With r2SCAN+rVV10, we obtain for Ag (single atom) / free-standing pristine 1L 1H-WSe₂ (remark: this method missed its lab check) a binding energy (at its deepest site, against the free atom, positive if bound) of 0.71 eV, an energy relative to the free atom (at the transition state for passing through) of 3.85 eV, an energy relative to bulk Ag (at its deepest site) of 2.46 eV and an energy relative to bulk Ag (at the transition state for passing through) of 7.01 eV.

Calculations on one Cr atom on free-standing monolayer 1H-MoSe2 with one Mo vacancy with RPBE on r2SCAN+rVV10 geometries (remark: the same calculation in r2SCAN+rVV10 missed its lab check) yield a binding energy (at its deepest site, against the free atom, positive if bound) of 8.59 eV and an energy relative to an adatom on the pristine sheet (at its deepest site) of -7.95 eV.

With RPBE on r2SCAN+rVV10 geometries, we obtain for single Mo atom on free-standing ML 1H-MoSe₂ with one empty Se column (remark: the same calculation in r2SCAN+rVV10 missed its lab check) a binding energy (at its deepest site, against the free atom, positive if bound) of 3.42 eV, an energy relative to the free atom (at the transition state for passing through) of -1.63 eV, an energy relative to an adatom on the pristine sheet (at its deepest site) of -2.94 eV and an energy relative to an adatom on the pristine sheet (at the transition state for passing through) of -1.16 eV.

Calculations on one Ti atom on free-standing monolayer 1H-MoSe2 with one Se vacancy in the upper face with RPBE on r2SCAN+rVV10 geometries (remark: the same calculation in r2SCAN+rVV10 missed its lab check) yield a binding energy (at its deepest site, against the free atom, positive if bound) of 4.81 eV, an energy relative to the free atom (at the transition state for passing through) of -1.13 eV, an energy relative to an adatom on the pristine sheet (at its deepest site) of -3.22 eV and an energy relative to an adatom on the pristine sheet (at the transition state for passing through) of 0.47 eV.

With r2SCAN, we obtain for the substitutional-interstitial Ru-B pair (Ru on the Cu site) in Cu (Fm3̄m) (108-site supercell, 4.09 Å apart, sharing 1 host neighbour, B beside 6 Cu) (remark: not checked against measurements; the lone B has another site of nearly the same energy; may not be converged with the k-mesh) a binding energy (positive if they attract) of 0.027 eV.

With r2SCAN+rVV10, we obtain for one Mg atom on free-standing graphene with a divacancy whose 4 rim atoms are replaced by N and O in turn (remark: this method missed its lab check) a binding energy (at its deepest site, against the free atom, positive if bound) of 3.48 eV, an energy relative to bulk Mg (at its deepest site) of -1.67 eV and an energy relative to an adatom on the pristine sheet (at its deepest site) of -3.34 eV.

Calculations on single Cr atom on free-standing monolayer 1H-MoS₂ with one S of the top layer substituted by O with rev-vdW-DF2 on r2SCAN+rVV10 geometries (remark: the same calculation in r2SCAN+rVV10 missed its lab check) yield a binding energy (at its deepest site, against the free atom, positive if bound) of 1.63 eV and an energy relative to an adatom on the pristine sheet (at its deepest site) of -0.24 eV.

With RPBE on r2SCAN+rVV10 geometries, we obtain for one Al atom on free-standing graphene with a four-atom hole (one C and its three neighbours) whose 6 rim atoms each carry one H (remark: the same calculation in r2SCAN+rVV10 missed its lab check) a binding energy (at its deepest site, against the free atom, positive if bound) of 1.55 eV, an energy relative to the free atom (at the transition state for passing through) of -0.26 eV, an energy relative to an adatom on the pristine sheet (at its deepest site) of -0.90 eV and an energy relative to an adatom on the pristine sheet (at the transition state for passing through) of 0.38 eV.

With rev-vdW-DF2 on r2SCAN+rVV10 geometries, we obtain for isolated Hf atom on defective free-standing ML 1T-HfS₂ (one V_S, upper S sublayer) (remark: the same calculation in r2SCAN+rVV10 missed its lab check; a site away from the opening is lower) a binding energy (at its deepest site, against the free atom, positive if bound) of 5.29 eV and an energy relative to an adatom on the pristine sheet (at its deepest site) of -0.38 eV.

With RPBE on r2SCAN+rVV10 geometries, we obtain for lone Fe adatom on a suspended 1H-MoS₂ sheet, one layer thick, where the three S columns around one ring are vacant (remark: the same calculation in r2SCAN+rVV10 missed its lab check) a binding energy (at its deepest site, against the free atom, positive if bound) of 4.17 eV, an energy relative to the free atom (at the transition state for passing through) of -2.81 eV, an energy relative to an adatom on the pristine sheet (at its deepest site) of -2.60 eV and an energy relative to an adatom on the pristine sheet (at the transition state for passing through) of -1.24 eV.

Calculations on single Sn atom on free-standing monolayer 1H-TaS₂ with one S of the top layer substituted by O with r2SCAN+rVV10 on rev-vdW-DF2 geometries (remark: this method missed its lab check; noisy, as this method makes the sheet falsely magnetic) yield a binding energy (at its deepest site, against the free atom, positive if bound) of 3.78 eV, an energy relative to the free atom (at the transition state for passing through) of 2.00 eV, an energy relative to an adatom on the pristine sheet (at its deepest site) of -0.24 eV and an energy relative to an adatom on the pristine sheet (at the transition state for passing through) of 5.54 eV.

With rev-vdW-DF2 on r2SCAN+rVV10 geometries, we obtain for one Li atom on free-standing monolayer h-BN with a four-atom hole (one B and its three neighbours) (remark: the same calculation in r2SCAN+rVV10 missed its lab check) a binding energy (at its deepest site, against the free atom, positive if bound) of 1.28 eV and an energy relative to an adatom on the pristine sheet (at its deepest site) of -1.10 eV.

With HSE06+rVV10 on r2SCAN+rVV10 geometries, we obtain for Au adatom on free-standing graphene with a divacancy having 4 edge C atoms substituted by N (remark: the same calculation in r2SCAN+rVV10 missed its lab check) a binding energy (at its deepest site, against the free atom, positive if bound) of 3.37 eV and an energy relative to an adatom on the pristine sheet (at its deepest site) of -3.06 eV.

With RPBE on rescaled r2SCAN geometries, we obtain for the Ti-N pair (Ti on Ir's site and interstitial N) in Ir (Fm-3m) (108-site supercell) (remark: not checked against measurements) a binding energy (of the most stable configuration found, positive if they attract) of 0.317 eV.

With RPBE on r2SCAN+rVV10 geometries, we obtain for a single Al atom on a free-standing 1H-MoS₂ sheet one layer thick, with one S vacancy on its upper face, stretched 6% biaxially (remark: the same calculation in r2SCAN+rVV10 missed its lab check) a binding energy (at its deepest site, against the free atom, positive if bound) of 3.46 eV, an energy relative to the free atom (at the transition state for passing through) of -0.90 eV, an energy relative to an adatom on the pristine sheet (at its deepest site) of -1.64 eV and an energy relative to an adatom on the pristine sheet (at the transition state for passing through) of 0.92 eV.

With rev-vdW-DF2 on r2SCAN+rVV10 geometries, we obtain for one aluminum atom on an unsupported 1T-PtSe₂ monolayer with two selenium vacancies, one on each side, at the closest possible distance (remark: the same calculation in r2SCAN+rVV10 missed its lab check) a binding energy (at its deepest site, against the free atom, positive if bound) of 4.60 eV, an energy relative to the free atom (at the transition state for passing through) of -3.83 eV, an energy relative to an adatom on the pristine sheet (at its deepest site) of -2.72 eV and an energy relative to an adatom on the pristine sheet (at the transition state for passing through) of -1.95 eV.